First-principles data

F4 Mn2 P2 Sr3 (I4/mmm, No. 139) | r²SCAN | density 4.35 g/cm³ | energy above competing phases 2 meV/atom | cohesive energy 4.81 eV/atom